DFT results

rVV10 gives rhombohedral S2Sb2SnTe2 (R3m) (+2.4% uniaxial strain along [1-100]) a theoretical energy band gap of 0.00 eV.
r2SCAN gives triclinic CdGa2Se3Te (P1) a theoretical energy band gap of 1.72 eV.
rSCAN gives trigonal Ge6SSeTe4 (P3m1) (-3% biaxial strain in the (0001) plane, other dimensions held) a theoretical energy band gap of 0.00 eV.
LDA gives herzenbergite (SSn) (-1.5% biaxial strain in the (001) plane) a theoretical energy band gap of 0.52 eV. In the lab, unstrained SSn (orthorhombic, Pnma) shows a band gap of 1.1 eV (approximate).
WC predicts that 3C-CSi (+1% biaxial strain in the (111) plane, other dimensions held) has a theoretical energy band gap of 1.23 eV. In experiments on unstrained CSi (3C, F-43m), the band gap is 2.39 eV (298 K).
r²SCANh gives Cd2SiS4 (I-42m) (+2% uniaxial strain along [100]) a theoretical energy band gap of 3.17 eV.
PBEsol+SOC gives Ni2Fe3 (Immm) a theoretical energy band gap of 0.00 eV.
r²SCAN+D4 predicts that orthorhombic CaMg2S3 (calcium magnesium sulfide) (Immm) has a theoretical energy band gap of 3.53 eV.
r²SCAN-L predicts that Zr2GaSb3 (P-4m2) (+1.2% shear strain between [100] and [001]) has a theoretical energy band gap of 0.00 eV.
r2SCAN predicts that tetragonal Al3NP2 (P-4m2) has a theoretical energy band gap of 1.82 eV.
PBEsol gives monoclinic V2MoO8 (vanadium molybdenum oxide) (Cm) (remark: doubtful: two programs disagree under PBEsol) a theoretical energy band gap of 1.01 eV.
r²SCAN+D3(BJ) predicts that tetragonal Ta3S2 (tantalum sulfide) (I4/mmm) (on the lattice of V3S2) has a theoretical energy band gap of 0.00 eV.